CuCrO₄ (011) surface (space group Cmcm); PBEsol; γ_surf: 0.31 J/m²
TiOF (011) surface (space group P2₁/c); r2SCAN; γ_surf: 0.87 J/m²
Y₁₅Ag₁₆SbSe₃₂ (010) surface (space group P1); r2SCAN; γ_surf: 0.49 J/m²
PbSi₃ (101) surface (space group P-4m2); r2SCAN+rVV10; γ_surf: 0.79 J/m²